Calculated properties

formula	case	functional	Cl···H separation in the bond undergoing cleavage [Å]	Mayer bond index of the breaking Cl···H bond	r_Rh–Cl (forming bond) [Å]	Mayer bond order of the developing rhodium–chlorine bond	r_Rh–H (forming bond) [Å]	Mayer bond order of the developing rhodium–hydrogen bond
transition structure for RhH2Cl(PF3)3 formation from RhH(PF3)3 and HCl by gas-phase oxidative addition	on the singlet surface	ωB97X-D3(BJ)	1.58	0.43	2.47	0.57	1.69	0.47